Calculated properties

According to PBEsol, YIrSi(010) (space group Pnma, no. 62) (slab thickness = 4.2 Å) has a DOS within ~0.2 eV of E_F of 0.829 states/eV per atom.

At the PBEsol level, HfTi₂C₂N(112̄0) (space group P3m1, no. 156) (slab thickness = 4.7 Å) shows a DOS within ~0.2 eV of E_F of 0.460 states/eV per atom.

According to PBEsol, MoNi5 (space group P-62m) has a DOS within ~0.2 eV of E_F of 1.153 states/eV per atom, a G_VRH of 87.30 GPa, an isotropic Young's modulus in the Voigt–Reuss–Hill (VRH) scheme of 234.7 GPa, a C11 of 390.7 GPa, a C12 of 203.0 GPa and a C13 of 160.8 GPa.

At the r2SCAN level, Ti₄Ni₂P₃ (space group Amm2, no. 38) shows a DOS within ~0.2 eV of E_F of 0.514 states/eV per atom.

At the PBEsol level, YbCdSn(101̄0) (space group P6̄2m, no. 189) (slab thickness = 19.4 Å) (remark: doubtful) shows a DOS within ~0.2 eV of E_F of 2.618 states/eV per atom.

At the HSE06 level, the (100) surface of Ti4CoCu3 (space group I4mm) (8.6 Å film) shows a DOS within ~0.2 eV of E_F of 0.533 states/eV per atom.

According to GAM, Ir₅Rh (space group Amm2, no. 38) has a DOS within ~0.2 eV of E_F of 1.347 states/eV per atom.

At the HSE06 level, a thin film exposing the (100) face of CoSe₂ (cobalt diselenide) (roughly 9 angstroms thick) shows a DOS within ~0.2 eV of E_F of 0.452 states/eV per atom.

At the HSE06 level, the (100) surface of Gd2CoAl4Ge2 (space group I4/mmm) (4.1 Å film) shows a DOS within ~0.2 eV of E_F of 0.403 states/eV per atom, a spin polarization near E_F of -3.52 % and a max. atomic spin moment m_s of 7.263 Bohr magnetons.

At the HSE12s level, Fe₂PtNi(112̄0) (space group R3̄m, no. 166) (slab thickness = 7.8 Å) shows a DOS within ~0.2 eV of E_F of 0.244 states/eV per atom, a spin polarization near E_F of -13.74 % and a max. atomic spin moment m_s of 3.506 Bohr magnetons.

According to PBEsol, Mo₂Rh₂Pt₅ (space group C2/m, no. 12) has a DOS within ~0.2 eV of E_F of 0.866 states/eV per atom.

According to vdW-DF-cx, FeCo₃Ga₂(101) (space group P4/mmm, no. 123) (slab thickness = 5.4 Å) has a DOS within ~0.2 eV of E_F of 0.850 states/eV per atom, a spin polarization near E_F of -32.15 % and a max. atomic spin moment m_s of 2.777 Bohr magnetons.

At the HSE06 level, the (100) surface of BaMgAg (space group I4/mmm) (7.1 Å film) shows a DOS within ~0.2 eV of E_F of 0.574 states/eV per atom.

At the HSE06 level, a thin film exposing the (010) face of Cu₅Sb (roughly 8 angstroms thick) (remark: doubtful) shows a DOS within ~0.2 eV of E_F of 0.156 states/eV per atom.

According to mBEEF, LaPd₂GeSb(110) (space group P4/nmm, no. 129) (slab thickness = 4.5 Å) has a DOS within ~0.2 eV of E_F of 0.652 states/eV per atom.

According to WC, a (11-20) film of Mg4Pt2GaGe (about 11 Å thick (on the ordered crystal's own axes), with Hg for the outermost Mg) (remark: doubtful) has a DOS within ~0.2 eV of E_F of 0.341 states/eV per atom.